{"formula": "GaAl3AsP2Sb", "sg": "Cm", "xc": "LDA", "energy of mixing ΔE_mix (reference states: GaAl3P3Sb and GaAl3As3Sb, both in space group R3m) [meV atom⁻¹]": 2.455, "directional harmonic mean hole mass ⟨1/mh*⟩⁻¹ [m₀]": 0.231, "highest Γ-point phonon frequency of the simulation cell [cm⁻¹]": 409.4}